First-principles data

r²SCAN+U predicts that Ba11Fe6O8(AsO4)8 (space group C2/m) has a largest atomic moment of 3.64 μB, a magnetisation of 0.00 T and a lead of parallel spins over the best other order of -246.1 meV per magnetic atom. PBEsol gives Co2Te3 (space group R-3) a calculated band gap of 0.00 eV. spin-polarised G0W0 from HSE06 (with r²SCAN+U's spin-orbit coupling added) gives Cu2MnSnO4 (space group P2/m) (start: HSE06) a band gap by G0W0 from HSE06 with spin-orbit coupling of 2.43 eV, a splitting of the conduction edge between the spins by G0W0 from HSE06 with spin-orbit coupling of 0.00 eV and a margin from the conduction edge up to the lowest empty d level by G0W0 from HSE06 with spin-orbit coupling of 3.87 eV. PBEsol predicts that Mo(N3)2N (space group P4mm) has a formation energy of 0.33 eV/atom.